Calculated properties

## Ag2PuCl6 (space group Pnnm)
r²SCAN+U results
V/N: 26.9 Å³ per atom

## AgPd2Y2 (space group P4/mbm)
r2SCAN results
CIE L*: 74
CIE a*: 1
CIE b*: 4
CIE 1976 a,b chroma: 4

## UPtNaS3 (space group Cmcm)
r²SCAN shifted to the HSE06 gap results
refractive index n along [100] at λ = 589 nm: 2.82
index of refraction along b at a wavelength of 589 nm: 2.71
refractive index along the c axis at 589 nm: 2.81

## Tl2SrSnO6 (space group R3)
r2SCAN results
number of 5p electrons per tin atom in filled states: 0.9
occupied Sn 5p band center relative to the valence band maximum: -3.04 eV
number of 2p electrons per oxygen atom in filled states: 5.0
occupied O 2p band center relative to the valence band maximum: -1.66 eV

## CuIr2La2 (space group C2/c)
r2SCAN results
interband contribution to ε2 at 3 eV: 17
interband contribution to ε2 at 5 eV: 9.2

## Mn2Rh3Ir2 (space group C2/m)
r2SCAN results
number of 3d electrons per manganese atom in filled states: 5.5
occupied Mn 3d band centre relative to EF: -2.96 eV
number of 4d electrons per rhodium atom in filled states: 8.2
occupied Rh 4d band centre relative to EF: -3.00 eV
number of 5d electrons per iridium atom in filled states: 7.9
occupied Ir 5d band centre relative to EF: -3.45 eV

## Ni2Ti13 (space group P-1)
r2SCAN results
formation energy per atom: -0.07 eV atom⁻¹

## Hf2AlFeCa3SiO12 (space group I-42d)
HSE06 results
computed min. direct gap: 4.48 eV
computed Eg (with SOC): 4.47 eV

## SnGeMoO6 (space group P42nm)
r2SCAN results
number of 4p electrons per germanium atom in filled states: 0.9
occupied Ge 4p band center relative to the valence band maximum: -6.99 eV
number of 4d electrons per molybdenum atom in filled states: 3.8
occupied Mo 4d band center relative to the valence band maximum: -3.99 eV
number of 2p electrons per oxygen atom in filled states: 5.0
occupied O 2p band center relative to the valence band maximum: -5.01 eV

## γ′-Fe4N (space group Pm-3m)
r²SCAN+SOC results
orbital magnetic moment of nitrogen with spins along the a axis: 0.002 Bohr magnetons

## KNaTiO3 (space group C2/c)
r2SCAN results
number of 3p electrons per potassium atom in filled states: 6.0
occupied K 3p band center relative to the valence band maximum: -12.04 eV
number of 3d electrons per titanium atom in filled states: 2.1
occupied Ti 3d band center relative to the valence band maximum: -2.36 eV
number of 2p electrons per oxygen atom in filled states: 5.0
occupied O 2p band center relative to the valence band maximum: -1.56 eV

## ScNiRhIn (space group F-43m)
r2SCAN results
ħω_p (intraband, unscreened): 5.03 eV
lowest-energy plasmon: 13.35 eV
absorptance averaged over the solar spectrum in the opaque limit: 45 %
T_vis of a 10 nm film: 33 %
avg. Im ε_inter for λ from 800 to 2500 nm: 22

## Pd2Ni (space group Pnma)
r2SCAN results
V/N: 13.8 Å³ per atom

## InZrIr2 (space group Pmmm)
r2SCAN results
CIE L*: 76
CIE a*: 0.00
CIE b*: -2
CIE 1976 a,b chroma: 2

## TmFe4B (space group P6/mmm)
r2SCAN results
rigidity modulus: 92.5 GPa
Young's modulus (Y): 232 GPa
Poisson coefficient: 0.26
volumetric mass density: 8.70 g/cm^3
bulk modulus under hydrostatic loading: 158 GPa
elastic anisotropy (universal index): 0.02

## C17H8Fe2O5 (space group P-1)
r²SCAN+rVV10 results
H–C nearest-neighbor distance: 1.08 Å
C–O nearest-neighbor distance: 1.15 Å
first-neighbor distance r(C–C): 1.37 Å
Fe–C nearest-neighbor distance: 1.72 Å